Calculated properties

According to DLPNO-CCSD(T)/CBS//B3LYP-D4 plus ωB97M-V/SMD solvation, the aqueous reaction H2O + AlCl2(PH2)(H2O) → PH3 + AlCl2(OH)(H2O) (undissociated molecules at 1 mol/L in pure water, no explicit solvent) (remark: checked against only a few measurements) has a reaction free energy at 25 °C of -89.0 kJ mol⁻¹.
At the PBE0-D3(BJ)/SMD//B3LYP-D4 level, the aqueous reaction H3PO4 + In(OH)2(NHInF(OH)(H2O))(H2O) → P(O)(OH)2(OInF(OH)(H2O)) + In(OH)2(NH2)(H2O) (1 M in pure H2O, no dissociation, no explicit solvent waters) (remark: checked against only a few measurements) shows a reaction free energy at 25 °C of -31.5 kJ mol⁻¹.
According to LC-ωPBE-D3(BJ)/SMD//B3LYP-D4, the process CH<sub>3</sub>C(O)OOH + GeF(OH)<sub>2</sub>(GeH<sub>3</sub>) → CH<sub>3</sub>COOH + GeF(OH)<sub>2</sub>(OGeH<sub>3</sub>) in the aqueous phase (1 M in pure H2O, no dissociation, no explicit solvent waters) (remark: checked against only a few measurements) has a reaction free energy at 25 °C of -358.3 kJ mol⁻¹.
According to r2SCAN-D4/SMD//B3LYP-D4, the process S(O)<sub>2</sub>(OH)(OOH) + Ge(OH)<sub>2</sub>(GeH<sub>3</sub>)<sub>2</sub> → H<sub>2</sub>SO<sub>4</sub> + Ge(OH)<sub>2</sub>(GeH<sub>3</sub>)(OGeH<sub>3</sub>) in the aqueous phase (1 M in pure H2O, no dissociation, no explicit solvent waters) (remark: checked against only a few measurements) has a reaction free energy at 25 °C of -387.8 kJ mol⁻¹.
At the r2SCAN-D4/SMD//B3LYP-D4 level, the aqueous-phase reaction of Sc(OH)<sub>2</sub>(NHScCl<sub>2</sub>(H<sub>2</sub>O))(H<sub>2</sub>O) with HCl to give Sc(OH)<sub>2</sub>(NH<sub>2</sub>)(H<sub>2</sub>O) and ScCl<sub>3</sub>(H<sub>2</sub>O) (1 M in pure H2O, no dissociation, no explicit solvent waters) (remark: checked against only a few measurements) shows a reaction free energy at 25 °C of -88.3 kJ mol⁻¹.
At the ωB97M-V/C-PCM//B3LYP-D4 level, the process HOCl + Si(OH)<sub>3</sub>(GeH<sub>3</sub>) → HCl + Si(OH)<sub>3</sub>(OGeH<sub>3</sub>) in the aqueous phase (1 M in pure H2O, no dissociation, no explicit solvent waters) (remark: checked against only a few measurements) shows a reaction free energy at 25 °C of -385.1 kJ mol⁻¹.
At the r2SCAN-D4/SMD//B3LYP-D4 level, the process HBr + Al(OH)<sub>2</sub>(NH<sub>2</sub>)(H<sub>2</sub>O) → NH<sub>3</sub> + AlBr(OH)<sub>2</sub>(H<sub>2</sub>O) in the aqueous phase (1 M in pure H2O, no dissociation, no explicit solvent waters) (remark: checked against only a few measurements) shows a reaction free energy at 25 °C of -9.6 kJ mol⁻¹.
At the ωB97M-V/C-PCM//B3LYP-D4 level, the process H<sub>2</sub>O + Si(SiH<sub>3</sub>)<sub>3</sub>(NHSiH<sub>3</sub>) → SiH<sub>3</sub>(NH<sub>2</sub>) + Si(OH)(SiH<sub>3</sub>)<sub>3</sub> in the aqueous phase (1 M in pure H2O, no dissociation, no explicit solvent waters) (remark: checked against only a few measurements) shows a reaction free energy at 25 °C of -31.4 kJ mol⁻¹.
According to LC-ωPBE-D3(BJ)/SMD//B3LYP-D4, the process HF + GeF(OH)(GeH<sub>3</sub>)<sub>2</sub> → GeH<sub>4</sub> + GeF<sub>2</sub>(OH)(GeH<sub>3</sub>) in the aqueous phase (1 M in pure H2O, no dissociation, no explicit solvent waters) (remark: checked against only a few measurements; the continuum hydrates HF too weakly) has a reaction free energy at 25 °C of -47.8 kJ mol⁻¹.
At the DLPNO-CCSD(T)/CBS//B3LYP-D4 plus ωB97M-V/SMD solvation level, the process HF + ZrF<sub>3</sub>(NH<sub>2</sub>) → NH<sub>3</sub> + ZrF<sub>4</sub> in the aqueous phase (1 M in pure H2O, no dissociation, no explicit solvent waters) (remark: checked against only a few measurements; the continuum hydrates HF too weakly) shows a reaction free energy at 25 °C of -113.5 kJ mol⁻¹.
According to DLPNO-CCSD(T)/CBS//B3LYP-D4 plus ωB97M-V/SMD solvation, the aqueous-phase reaction of Al(OH)<sub>2</sub>(NHAlF<sub>2</sub>(H<sub>2</sub>O))(H<sub>2</sub>O) with HF to give Al(OH)<sub>2</sub>(NH<sub>2</sub>)(H<sub>2</sub>O) and AlF<sub>3</sub>(H<sub>2</sub>O) (1 M in pure H2O, no dissociation, no explicit solvent waters) (remark: checked against only a few measurements; the continuum hydrates HF too weakly) has a reaction free energy at 25 °C of -88.2 kJ mol⁻¹.
According to PBE0-D3(BJ)/SMD//B3LYP-D4, the process Cl<sub>2</sub> + Si(OH)<sub>2</sub>(SiH<sub>3</sub>)<sub>2</sub> → SiCl(OH)<sub>2</sub>(SiH<sub>3</sub>) + SiH<sub>3</sub>Cl in the aqueous phase (1 M in pure H2O, no dissociation, no explicit solvent waters) (remark: checked against only a few measurements) has a reaction free energy at 25 °C of -378.1 kJ mol⁻¹.